First-principles data

DFT-r2SCAN gives BaCa2Ag4 (space group Immm) a number of electrons in occupied 5p states per Ba atom of 6.0, an occupied Ba 5p band centre relative to E_F of -14.10 eV, a number of electrons in occupied 4d states per Ag atom of 9.9 and an occupied Ag 4d band centre relative to E_F of -5.00 eV.
DFT-r2SCAN gives 193Ir Mössbauer spectroscopy of IrRhY₂Si₄ (space group Amm2, orthorhombic) an Ir Mössbauer shift δ (w.r.t. Ir metal) of 1.08 mm/s.